Crystal	Symmetry	System	Functional	Remark	Result
Ta2MoAlN2	No. 129	neutral C interstitial, 48-site supercell, all Δμ = 0 relative to the elemental phases	PET-MAD-S 1.6 (machine-learned potential)	-	formation enthalpy 0.97 eV
CuAl7	Cm	Pb substituting for Al (next to 8 Al and 4 Cu), 1 in 42	DFT-PBEsol	-	ΔE_sub 1.36 eV
BiInO3	Pnma	(001) surface, 8.4 Å film	DFT-HSE06	-	γ_surf 0.73 J/m2
TlMnSbI6	P312	(11-20) surface, 7.5 Å film	PBEsol+DMFT	-	largest long-lived d-shell local moment in the paramagnetic state 4.863 μB; maximum equal-time d-shell moment 4.877 μB
La2InGa	No. 123	Sn dopant on a Ga site, sublattice concentration 1/8	DFT-PBEsol	-	density of states within about 0.4 eV of the Fermi energy 0.702 states/eV per atom
Au3Cu13	No. 38	Pt dopant on an Au site (next to 2 Au and 10 Cu), sublattice concentration 1/6	BEEF-vdW	-	density of states within about 0.4 eV of the Fermi energy 0.289 states/eV per atom
MgCd4S2Se3	Cm	Li substituting for Cd (site 2 of 4), 1 in 12	r2SCAN+D3(BJ)-ATM	-	ΔE_sub 0.21 eV
Co3NiPt4Se16	No. 1	-	rVV10	-	formation enthalpy -0.31 eV/atom
NiCu3	P4/mmm	(110) surface, 7.1 Å film	DFT-HSE06	doubtful	electron work function 4.42 eV
PuCu2Si2	No. 139	-	DFT-PBEsol	not the ground state	lattice parameter along the a axis 3.941 angstrom; c 9.870 angstrom; mass per unit volume 9.258 g/cm³; average nearest-neighbor distance ⟨d_NN⟩ 2.484 angstrom; shortest interatomic distance d_min 2.338 angstrom
Y3Pt2Ni	-	(110) surface slab, slab thickness ca. 12 Å, Miller indices {110} in the underlying cubic lattice, Ir substitution at the outermost Pt positions	HSE03	-	density of states within about 0.2 eV of the Fermi energy 0.585 states/eV per atom
Fe6CoPt	No. 123	Mn dopant on a Fe site (site 3 of 3), dopant: Mn, 16.7%	DFT-PBEsol	-	density of states within about 0.4 eV of the Fermi energy 1.014 states/eV per atom; spin polarization ratio near the Fermi energy -5.43 %; net spin magnetization integrated over the cell 17.76 μB; maximum site-projected spin moment 2.611 μB
Ta2AuAl	I4/mmm	(100) surface, 3.9 Å film	DFT-PBEsol	-	density of states within about 0.2 eV of the Fermi energy 1.090 states/eV per atom
Al6PAs5(010) surface	No. 8	18.0-Å-thick slab	DFT-HSE06	-	ionization potential (IP) 5.85 eV
La2Au3Zn4Ga	P-4m2	Al substituting for Zn (site 1 of 3), 1 in 16	DFT-PBEsol	-	density of states within about 0.4 eV of the Fermi energy 0.615 states/eV per atom
CaPd3S4	No. 223	neutral vacancy on the Ca sublattice, 32-atom host supercell	B3PW91	doubtful: the step to a band edge, which was taken from another method's bands, may not hold here	calculated gap between the highest occupied and lowest unoccupied levels 0.000 eV